CrCo2ZnN [P4/mmm] by r2SCAN => resistivity–mean free path product along the worst axis 33.7 ×10⁻¹⁶ Ω m², spin polarization of the current 16 %
Pd8Al2Te [C2/m] by r2SCAN => Pd 4d orbital occupancy per atom 9.4, mean energy of the filled palladium 4d states measured from the Fermi level -2.93 eV, Al 3p orbital occupancy per atom 2.0, mean energy of the filled aluminum 3p states measured from the Fermi level -3.83 eV, Te 5s orbital occupancy per atom 1.7, mean energy of the filled tellurium 5s states measured from the Fermi level -12.69 eV
CuInSiS4 [I-4] by r2SCAN + SOC => magnitude of the valence-band spin splitting 6 meV, valence-band linear Rashba/Dresselhaus spin-splitting coefficient 0.17 eV Å, energy separation of the spin-split conduction bands 0.00 meV
Na2Li2PbO4 [C2/m] by r2SCAN => electric field gradient (EFG) V_zz at sodium nuclei 1.69 ×10²¹ V/m², η_Q(Na) 0.02, Na quadrupolar coupling magnitude 4.24 MHz, maximum sodium nuclear quadrupole resonance (NQR) frequency 2.12 MHz, electric field gradient (EFG) V_zz at lithium nuclei 0.11 ×10²¹ V/m², η_Q(Li) 0.55
C10H13NO3 [P-1] by r2SCAN+rVV10 => V/N 8.3 A^3/atom
GdRh3Si2 [P6/mmm] by r2SCAN => intensity reflection coefficient at 450 nm 43 %, intensity reflection coefficient at 550 nm 63 %, intensity reflection coefficient at 633 nm 63 %, intensity reflection coefficient at 650 nm 62 %
Sb3TeI7 [P3m1] by r2SCAN+rVV10 => energy above hull (E_hull) 6 meV/atom, cohesive energy per atom 2.25 eV atom⁻¹, calculated density 5.27 g cm⁻³, E_form (SOC) -0.318 eV atom⁻¹
Ag2Al2GeS6 [C2/m] by HSE06 => computed energy gap 2.12 eV
La6Ni2Ir [P2_1/c] by r2SCAN => La 5d projected DOS at the Fermi level (states/eV per La atom) 0.97, La 4f projected DOS at the Fermi level (states/eV per La atom) 0.089, Ni 3d projected DOS at the Fermi level (states/eV per Ni atom) 0.22, Ir 5d projected DOS at the Fermi level (states/eV per Ir atom) 0.16
Ni6IrZn2 [C2/m] by r2SCAN => V/N 11.7 A^3/atom
Sr4SiAs4 [P4_2/nmc] by r2SCAN+rVV10 => electric field gradient (EFG) V_zz at arsenic nuclei 18.6 ×10²¹ V/m², η_Q(As) 0.43, As quadrupolar coupling magnitude 140 MHz, maximum arsenic nuclear quadrupole resonance (NQR) frequency 72.0 MHz
Sc2MgZn3 [P4/mmm] by r2SCAN => electric field gradient (EFG) V_zz at scandium nuclei 0.31 ×10²¹ V/m², η_Q(Sc) 0.00, Sc quadrupolar coupling magnitude 1.64 MHz, maximum scandium nuclear quadrupole resonance (NQR) frequency 0.352 MHz, electric field gradient (EFG) V_zz at magnesium nuclei -0.76 ×10²¹ V/m², η_Q(Mg) 0.00